DFT results

## TiTaN2 in Pmmn, No. 59
r²SCAN results
density of states N(E) averaged over approximately EF ± 0.2 eV: 0.375 states/eV per atom